Calculated properties

Sn2AlTaO6 (No. 123) / PBE0 / calculated smallest direct gap 2.905 eV
YScAlN3 (No. 44), under uniaxial strain of +3.6% in the [001] direction / DFT-PBE / calculated smallest direct gap 0.926 eV
ordered Sc0.5In0.5N (No. 123), under uniaxial strain of +0.5% in the [001] direction / HSEsol / calculated smallest direct gap 2.176 eV
HfSnO4 (No. 115) / HSE06@PBE / calculated smallest direct gap 3.666 eV
MgSnO3 (R32), +2.4% uniaxial strain along [11-20], other dimensions held / HSE06@PBE / calculated smallest direct gap 3.830 eV
ordered TiS1.5Se0.5, freestanding sheet, in the Hf2S3Se lattice / hybrid DFT (HSE06) (remark: doubtful: the cells may differ in a second way, such as a distortion that only some of them made, so their differences needn't come from the stated change) / calculated smallest direct gap 1.370 eV
ordered W0.75Mo0.25S1.25Se0.75 (No. 6), under an applied pressure of 2 GPa / GFN1-xTB (tight binding) / calculated smallest direct gap 1.588 eV
ScInGa2O6 (No. 164) / DFT-PBEsol / calculated smallest direct gap 2.119 eV
wurtzite MgO, in the ZnO lattice / DFT (r2SCAN) / calculated smallest direct gap 4.357 eV; vs experiment: unstrained MgO (rock-salt, Fm-3m): band gap = 7.8 eV (approximate)
W3S4Se2, sheet, +1.5% biaxial strain in its plane / hybrid DFT (HSE06) / calculated smallest direct gap 2.181 eV
ordered In0.625Ga0.125Al0.25N (No. 8), -2.4% equibiaxial strain in (001) / HSE06@PBE / calculated smallest direct gap 1.589 eV
Cd6Te5Se (No. 157), +2.4% equibiaxial strain in (0001) / HSE06@PBE / calculated smallest direct gap 1.110 eV